Computed values

Within DFT-r2SCAN, Ni2Cu3Ag3Al2 (space group Pm) is found to have a mean Cu–neighbor distance (12 nearest neighbors) of 2.709 angstrom and a mean Ag–neighbor distance (12 nearest neighbors) of 2.739 angstrom.